Computed values

Crystal & Space group & Functional & ρλ product along the least favorable axis [×10⁻¹⁶ Ω m²] \\
\hline
Zr$_{2}$Mn$_{3}$Ge & P6$_{3}$/mmc, no. 194 & r2SCAN & 48.5 \\
PdCd$_{2}$Ga & P6$_{3}$/mmc, no. 194 & r2SCAN & 30.8 \\
Ba2PdGa3 & Fmmm & r2SCAN & 55.8 \\
MgHf$_{2}$ZrRh$_{4}$ & R-3m, no. 166 & r2SCAN & 10.4 \\